Compound	Symmetry	Case	Theory	Remark	Result
O at an interstitial site in a-Ga2O3	-	site average	hybrid DFT (HSE06)	a learned potential made the glass; not checked against measurements, and a related check on crystals missed	(0/−2) charge transition level above the VBM 1.92 eV
diamond cubic Si	Fd-3m	C_{Si}–S_{Si}, charge state +1, C_3v symmetry	HSE06 at r²SCAN's lattice	-	average distance between the defect C and its 3 neighbouring Si atoms in a supercell of 64 lattice sites sampled at a single k-point 1.916 angstrom; average distance between the defect S and its 3 neighbouring Si atoms in a supercell of 64 lattice sites sampled at a single k-point 2.311 angstrom
one Ru atom on a free-standing trigonal-prismatic (1H) MoSe2 monolayer lacking one Se atom in the upper face and the Se atom directly beneath it	-	-	rev-vdW-DF2 on r²SCAN+rVV10 geometries	not checked against measurements; leaving the opening costs more	energy barrier for passing through the monolayer from the landing site 1.17 eV
low-density amorphous InGaZnO4 (5.24 g/cm³)	-	Zn atom (bonded to 4 O; 3.54 Å from the defect) at an O vacancy (charge 0; the missing O was bonded to 2 Ga and 1 Zn; nearest metals Ga at 1.6 Å, Ga at 1.7 Å, Zn at 2.6 Å, Ga at 3.3 Å and Zn at 3.5 Å)	HSE06 on r²SCAN geometries	such values missed their lab check; a learned potential made the glass	C_Q (e²qQ/h) of ⁶⁷Zn 20.5 MHz
gas-phase reaction BiMe2(hmds) → BiMe2 + hmds	-	hmds: bis(trimethylsilyl)amido	a collision-limit estimate on r²SCAN-D4//PBE0-D3(BJ)	not checked against measurements	log10 of the upper limit to the high-pressure-limit rate constant (s⁻¹) at 200 °C -4.2; log10 of the upper limit to the high-pressure-limit rate constant (s⁻¹) at 300 °C 0.1; log10 of the upper limit to the high-pressure-limit rate constant (s⁻¹) at 400 °C 3.1
amorphous SiO2 with 4.1 OH per nm²	-	reaction O-H* + MoO2Cl2 → O-MoO2Cl* + HCl at a full inhibitor layer of butyl(dimethylamino)dimethylsilane (bound by SiMe2(nBu)(NMe2) + H* → SiC6H15* + C2H7N; 2.1 per nm²), less one molecule per cell,, 1.45 nm² cell	r²SCAN+rVV10	one patch of a glass that a learned potential made; the slab has a lower form	d(H–Cl) of the reacting pair at the TS 1.42 angstrom; d(Mo–O) of the reacting pair at the TS 2.00 angstrom; d(O–H) of the reacting pair at the TS 1.38 angstrom; d(Mo–Cl) of the reacting pair at the TS 2.78 angstrom
Pca2₁ Hf0.5Zr0.5O2 with 18.8% Sc on cation sites, compensated by vacancies on 4.69% of O sites	-	no applied stress, one SQS realization with cell contents Hf13Zr13Sc6O61	hybrid DFT (HSE06)	not checked against measurements; the polar phase is strongly distorted; a more distorted form of the stress-free polar phase is lower; uncertain, as one strain is very soft	polycrystalline bulk modulus in the Hill approximation 175 GPa; G_VRH 74 GPa
Ti(CH3)_ad → Ti(CH2)_ad + H_ad on Al-terminated γ-TiAl (110)	-	-	RPBE//rev-vdW-DF2	may include the slab's own magnetism; the barrier may be too low, as DFT didn't follow the whole path	activation barrier relative to the adsorbed reactant 0.86 eV
tetragonal intermetallic RuAl2	I4/mmm	relaxed using the r2SCAN functional	r²SCAN + Boltzmann transport with a constant relaxation time	this method missed its lab check on Hall coefficients for a constant mean free path; its Fermi surface is small, so slight doping could change this greatly; it has a gap, or nearly one, in some functional, so may be no metal	weak-field ordinary Hall coefficient at 295 K with the magnetic field along the a axis 832 ×10⁻¹⁰ m³/C; ordinary weak-field Hall coefficient at 295 K with the field along the c axis (negative for electron-like carriers) 581 ×10⁻¹⁰ m³/C; orientationally averaged weak-field ordinary Hall coefficient at 295 K 748 ×10⁻¹⁰ m³/C
the gas-phase ion-pair formation e⁻ + MoO2Cl(NMe2) → MoOCl(NMe2)⁺ + O⁻ + e⁻	-	-	r²SCAN-D4//ωB97X-D3(BJ)	not checked against measurements	thermodynamic threshold (T = 0 K) 12.53 eV
amorphous indium-gallium oxide (2:1 In:Ga)	-	O atom (bonded to 4 In; 2.58 Å from the defect) at interstitial H (charge -1; as a hydroxyl; nearest metals In at 2.4 Å, In at 2.5 Å, In at 2.6 Å, Ga at 2.8 Å and In at 3.1 Å)	DFT (r2SCAN)	not checked against measurements; a learned potential made the glass; the structure isn't a minimum in HSE06; it may ionize in a larger cell; metals trap two of the electrons, and in HSE06 such forms are almost never as stable as charge +1; without the cell's charged background, about 0.2 eV higher per unit of positive charge; with the core hole its sign may differ	initial-state O 1s core-level binding energy shift relative to the O average in the defect-free film -0.24 eV; initial-state O 1s core-level binding energy shift relative to the same atom in the defect-free structure -0.03 eV
single gas-phase pair of neutral Ru and Bi atoms	-	lowest electronic state found, unrestricted calculation	scalar-relativistic MP2	less sure, as one determinant describes the pair poorly; unlike r2SCAN's	difference between the numbers of majority- and minority-spin electrons at 1.3 Å 1
the reaction CH3NCHC(CH2)OH* → CH3NCHC(CH2)O* + H* on Ni-terminated δ-Ni2Si(100) (axes b < a < c)	-	-	optB88-vdW//rev-vdW-DF2	not checked against measurements	ΔE_rxn (species adsorbed separately) -0.26 eV
H-terminated Ge(110) (one H per surface Ge atom)	-	etch step (*Ge)(*GeH)2GeH + HF(g) → (*GeH)2GeHF + *GeH (HF breaking the Ge-Ge back bond), simulation box with 1.36 nm² in-plane area	r²SCAN+rVV10	its k-points omit Γ, so the gap may be too wide	computed gap between the highest occupied and lowest unoccupied levels of the thin slab before reaction, including surface states 2.13 eV; computed band gap of the thin slab at the transition state, including surface states 1.61 eV; computed band gap of the thin slab with adsorbed products, including surface states 2.13 eV
half-monolayer (2×1) phase of O in triply coordinated sites on Mo(110)	-	surface Mo atom (bonded to O and 10 Mo, and to F and N of the adsorbate; 1.1 Å below the adsorbate-free surface's top heavy atom) beside reacted NF3 (split into N (on Mo) and 3 × F (on Mo)), areal coverage of 0.89 per square nanometer	PBEsol ΔSCF on r²SCAN+rVV10 geometries	its lab check passed, but had no case like this; other products may be lower	Mo 3d5/2 core-level binding energy (CLBE, Fermi-level reference, aligned to one measured peak) 228.27 eV; Mo 3d5/2 relative binding energy (substrate line set to zero) 0.37 eV
the gas-phase dissociative electron attachment e⁻ + MgCl(OMe) → Mg(OMe)⁻ + Cl	-	-	B2GP-PLYP-D3(BJ)//ωB97X-D3(BJ)	not checked against measurements	thermodynamic threshold (T = 0 K) 3.62 eV